Q: What does PET-OMat-S (machine-learned potential) give for TiAg2 [P6/mmm] (remark: without LO-TO splitting)?
A: The ω_max(Γ) is 187 cm-1.

Q: What does r²SCAN give for intermetallic BaAuIn3 [I4mm] (-1% biaxial strain in the (110) plane) (remark: without LO-TO splitting)?
A: The ω_max(Γ) is 149 cm-1.